DFT (r2SCAN) run on Sc6Te2S (P21/c) finished: energy of formation = -1.03 eV per atom
DFT (r2SCAN) run on Ni4Si (Cmmm, no. 65) finished: energy of formation = -0.32 eV per atom
DFT (r2SCAN) run on Cr2Pt2AlGe (P-6m2) finished: energy of formation = -0.57 eV per atom
DFT (r2SCAN) run on Ni3Mg2Si Laves phase finished: energy of formation = -0.44 eV per atom
hybrid DFT (HSE06) run on Ta2AlO6 (P4_2/mnm, no. 136) finished: energy of formation = -2.91 eV per atom
r2SCAN+rVV10 run on CaGa2O4 (P21) finished: energy of formation = -2.49 eV per atom
DFT (r2SCAN) run on NiMgTe2 (P-3m1, no. 164) finished: energy of formation = -0.47 eV per atom
DFT (r2SCAN) run on yttrium titanium oxysulfide (Y2Ti2O5S2) (I4/mmm, no. 139) finished: energy of formation = -3.20 eV per atom